Simulation summary

Calculations on V(110) on TiO2(100) (rutile structure) with r2SCAN+rVV10 (remark: this method failed a lab check: a work of adhesion's change between two substrates) yield an interfacial cleavage energy of 2.93 J/m², a metal–substrate work of adhesion W_a (not exceeding 2σ_metal) of 2.93 J/m² and a Young contact angle θ_Y of 89.9 degrees.

Calculations on Sr(10-10) grown on PtAl(100) with r2SCAN+rVV10 yield a work of separation (WoS) of 2.03 J/m², a shortest interatomic distance across the interface of 2.86 angstrom and a contact potential V_c of -1.91 eV.

With r2SCAN+rVV10, we obtain for LiBr(110) grown on CaP(10-10), coincidence cell 2 a work of separation (WoS) of 1.03 J/m², a shortest interatomic distance across the interface of 2.48 angstrom and an interface dipole of 1.24 eV.

Calculations on P63/mmc Zr(10-10) on P63mc GaN(10-10) with r2SCAN+rVV10 (remark: this method failed a lab check: work of separation) yield a work of separation (WoS) of 3.97 J/m².

Calculations on Fm-3m Au(111) on R-3m Sb2Te2Se(0001) with r2SCAN+rVV10 (remark: this method failed a lab check: work of separation) yield a work of separation (WoS) of 0.671 J/m².

Calculations on InN(10-10) grown on YCuO2(10-10) with r2SCAN+rVV10 yield a work of separation (WoS) of 1.31 J/m², a shortest interatomic distance across the interface of 2.40 angstrom and an interface dipole of -0.193 eV.

With r2SCAN+rVV10, we obtain for KMgF3(100) grown on La2TiO5(100), coincidence cell 2 a work of separation (WoS) of 1.22 J/m², a shortest interatomic distance across the interface of 1.98 angstrom and an interface dipole of -0.163 eV.

With r2SCAN+rVV10, we obtain for RbF(100) grown on SrZnF4(001) a work of separation (WoS) of 0.594 J/m², a shortest interatomic distance across the interface of 2.43 angstrom and an interface dipole of -1.83 eV.

With r2SCAN+rVV10, we obtain for ScSe(100) grown on LiCl(100), coincidence cell 2 (remark: this method failed a lab check: work of separation) a work of separation (WoS) of 0.271 J/m².

Calculations on LiZnP(110) grown on BeSe(110) with r2SCAN+rVV10 yield a work of separation (WoS) of 0.338 J/m², a shortest interatomic distance across the interface of 2.14 angstrom and an interface dipole of -0.972 eV.

With r2SCAN+rVV10, we obtain for P3121 GeO2(10-10) on Pbam PbZrO3(011) a work of separation (WoS) of 1.92 J/m², a shortest interatomic distance across the interface of 1.72 angstrom and an interface dipole of 1.07 eV.

Calculations on IrO2(101) grown on Ti2O(01-11) with r2SCAN+rVV10 yield a work of separation (WoS) of 5.02 J/m², a shortest interatomic distance across the interface of 1.82 angstrom and a contact potential V_c of 1.81 eV.

With r2SCAN+rVV10, we obtain for P63/mmc BN(0001) on R-3m GeSb2Te4(0001) a work of separation (WoS) of 0.290 J/m², a shortest interatomic distance across the interface of 3.66 angstrom and an interface dipole of -0.280 eV.

Calculations on Ir(001) on HfO2(101) (tetragonal zirconia structure) with r2SCAN+rVV10 (remark: this method failed a lab check: a work of adhesion's change between two substrates) yield an interfacial cleavage energy of 1.79 J/m², a metal–substrate work of adhesion W_a (not exceeding 2σ_metal) of 1.79 J/m² and a Young contact angle θ_Y of 120 degrees.

Calculations on Ni3Si(111) grown on Ge2Sb2Te5(0001) with r2SCAN+rVV10 (remark: this method failed a lab check: work of separation) yield a work of separation (WoS) of 1.32 J/m².

Calculations on I41/amd LuVO4(100) on Pnma Ca2GeO4(101) with r2SCAN+rVV10 yield a work of separation (WoS) of 1.25 J/m², a shortest interatomic distance across the interface of 2.18 angstrom and an interface dipole of 2.79 eV.

Calculations on Cu(111) grown on cubic ZnS(111)B, coincidence cell 4 with r2SCAN+rVV10 (remark: this method failed a lab check: work of separation) yield a work of separation (WoS) of 1.45 J/m².

Calculations on Ir(111) grown on Mo3Te4(11-20) with r2SCAN+rVV10 yield a work of separation (WoS) of 2.20 J/m², a shortest interatomic distance across the interface of 2.59 angstrom and a contact potential V_c of 0.414 eV.

Calculations on the β-YF3-structured YF3(001)/Y(0001) interface with r2SCAN+rVV10 (remark: this method failed a lab check: a work of adhesion's change between two substrates) yield an interfacial cleavage energy of 1.25 J/m², a metal–substrate work of adhesion W_a (not exceeding 2σ_metal) of 1.25 J/m² and a Young contact angle θ_Y of 88.1 degrees.

With r2SCAN+rVV10, we obtain for ZnO(11-20) grown on TiO2(112) (I41/amd), coincidence cell 3 a work of separation (WoS) of 2.21 J/m², a shortest interatomic distance across the interface of 1.94 angstrom and an interface dipole of -1.00 eV.

Calculations on Fm-3m BaF2(110) on I-42d AgGaTe2(110) with r2SCAN+rVV10 yield a work of separation (WoS) of 0.556 J/m², a shortest interatomic distance across the interface of 1.88 angstrom and an interface dipole of -1.62 eV.

Calculations on BaF2(111) grown on Bi2O2Se(101), coincidence cell 2 with r2SCAN+rVV10 yield a work of separation (WoS) of 0.371 J/m², a shortest interatomic distance across the interface of 2.54 angstrom and an interface dipole of -0.219 eV.

Calculations on Fm-3m SrTe(100) on P21 HfZrO4(001) [ferroelectric hafnia (100)] with r2SCAN+rVV10 yield a work of separation (WoS) of 0.780 J/m², a shortest interatomic distance across the interface of 2.39 angstrom and an interface dipole of -0.745 eV.

Calculations on Y2Si2O7(010) grown on BaO2(110) with r2SCAN+rVV10 yield a work of separation (WoS) of 1.41 J/m², a shortest interatomic distance across the interface of 2.35 angstrom and an interface dipole of 0.578 eV.